First-principles data

| formula | symmetry | system | functional | remark | result |
|---|---|---|---|---|---|
| As2 Ca1 Ni2 Y1 | No. 194 | Mn incorporated on the Ni sublattice ($\mathrm{Mn_{Ni}}$), substituted fraction x = 1/12 | DFT-HSE06 | - | electronic density of states near the Fermi level (within about 0.4 eV) 0.227 states/eV per atom; degree of spin polarisation around E$_F$ 7.57 %; total spin magnetic moment of the cell 4.785 Bohr magnetons; largest local spin magnetic moment μ$_{spin}$ 4.132 Bohr magnetons |
| F1 Se1 Tl3 | No. 11 | - | AM05 | - | orientationally averaged effective hole mass (harmonic average) 0.536 m_e |
| Co1 Ga1 Pt1 Ti1 | No. 119 | - | DFT-PBEsol | - | lowest Γ-point phonon frequency excluding acoustic modes (imaginary reported as negative) 129.6 1/cm |
| Ag4 Al1 Ga1 Y6 | No. 139 | - | rev-vdW-DF2 | doubtful: it includes the strain energy of another functional's geometry | energy relative to the composition-weighted average of Y$_3$Ag$_2$Al and Y$_3$Ag$_2$Ga in their P4/mmm forms 3.102 meV per atom |
| Na1 O8 Zn7 | No. 42 | two dopants in close proximity | DFT-HSE06 | - | computed maximum bandgap in the neighbourhood of the Fermi energy 2.719 eV; computed gap between the highest occupied and lowest unoccupied levels 0.000 eV |
| B6 Ba1(311) surface | No. 221 | 6.4 Å thin film | DFT-r2SCAN | - | computed band gap E$_g$ 0.0 eV |
| hexagonal GaTe | P63/mmc | Au substituting for Te, 1 in 16 | HSE06+D3(BJ) | doubtful: it includes the strain energy of another functional's geometry | substitution energy E$_{sub}$ 2.2 eV |
| Bi2 La3 Te1 | No. 164 | neutral missing Te atom ($\mathrm{V_{Te}}$), 24-atom host supercell | DFT (LDA) | - | electronic density of states near the Fermi level (within about 0.4 eV) 0.571 states/eV per atom |
| Al1 Ba2 | No. 189 | Sn incorporated on the Al sublattice ($\mathrm{Sn_{Al}}$) (3-fold site), 11.1% Sn doping | r2SCAN+SOC | - | electronic density of states near the Fermi level (within about 0.4 eV) 1.093 states/eV per atom |
| Ba4 Ca3 Ge4 Mg1 | No. 6 | - | DFT-HSE06 | - | volume per atom 32 A^3/atom |
| Ir11 Nb4 Ta1 | No. 40 | distant dopant pair | mBEEF | - | electronic density of states near the Fermi level (within about 0.4 eV) 0.486 states/eV per atom |
| Ir2 Ru1 Y4(0001) surface | No. 166 | 15.5 Å thin film | PET-OMAD-S (machine-learned potential) | - | surface energy per unit area 0.9 J/m^2 |
| Ca6 F1 O5 | No. 12 | - | DFT-PBEsol | without LO-TO splitting | top zone-centre optical mode 427 1/cm |
| Au3 Yb7 | No. 186 | Zr incorporated on the Yb sublattice ($\mathrm{Zr_{Yb}}$) (site 1 of 3), substituted fraction x = 1/28 | AM05 | doubtful: it includes the strain energy of another functional's geometry | substitution energy E$_{sub}$ 1.5 eV |
| Co1 Cu3 Zr4 | No. 25 | neutral Zr-on-Co antisite ($\mathrm{Zr_{Co}}$), 32-atom host supercell | DFT-PBEsol | - | electronic density of states near the Fermi level (within about 0.4 eV) 1.031 states/eV per atom |
| As3 Be4 Rb1 | No. 123 | - | RS-DDH | - | computed maximum bandgap in the neighbourhood of the Fermi energy 1.190 eV; computed gap between the highest occupied and lowest unoccupied levels 1.190 eV |
| Al2 Ti1 V1(100) surface | No. 139 | 7.7 Å thin film | r2SCAN+D3(BJ)-ATM | - | surface energy per unit area 2.1 J/m^2 |
| LaNi2In | Pmma | Pb substituting for In, 1 in 8 | AM05 | doubtful: it includes the strain energy of another functional's geometry | substitution energy E$_{sub}$ 0.2 eV |
| Au4 Bi2 In3 Sb3 | No. 8 | neutral Sb-on-In antisite ($\mathrm{Sb_{In}}$) (site 1 of 3), 36-atom supercell, referenced to the pure elements | DFT-r2SCAN | doubtful: it includes the strain energy of another functional's geometry | formation energy E$_f$ 0.9 eV |
| Fe1 Ir4 P3 Y2 | No. 115 | Ni incorporated on the Fe sublattice ($\mathrm{Ni_{Fe}}$), substituted fraction x = 1/4 | DFT-r2SCAN | - | electronic density of states near the Fermi level (within about 0.4 eV) 0.283 states/eV per atom; degree of spin polarisation around E$_F$ 2.91 %; total spin magnetic moment of the cell 8.827 Bohr magnetons; largest local spin magnetic moment μ$_{spin}$ 2.863 Bohr magnetons |
| Ag1 Co1 H6 K2(11$\bar{2}$0) surface | No. 164 | 11.2 Å thin film | DFT-PBEsol | - | IP 3.4 eV |
| N2 Ta1 W1 | No. 36 | Sb incorporated on the Ta sublattice ($\mathrm{Sb_{Ta}}$), substituted fraction x = 1/8 | r2SCAN+rVV10+SOC | - | electronic density of states near the Fermi level (within about 0.4 eV) 0.344 states/eV per atom |
| Au1 Pd2 | No. 139 | neutral missing Pd atom ($\mathrm{V_{Pd}}$), Pd-rich limit, 27-atom supercell | DFT-r2SCAN | - | formation energy E$_f$ 1.2 eV |
| δ-Pd$_2$Al$_3$ | - | Ta incorporated on the Al sublattice ($\mathrm{Ta_{Al}}$) (6-fold site), substituted fraction x = 1/27 | r2SCAN+SOC | doubtful: it includes the strain energy of another functional's geometry | substitution energy E$_{sub}$ 2.5 eV |